Calculated properties

compound  theory  shortest O–Rh bond length between adsorbate and surface [Å]  shortest C–Rh bond length between adsorbate and surface [Å]  maximum C–C bond distance in the adsorbate [Å]  length of the C–O bond in the adsorbed state [Å]
cyclo[C(CH₂CH₃)(O)CCCHCH]* on Rh(211)  rev-vdW-DF2  1.99  2.01  1.57  1.40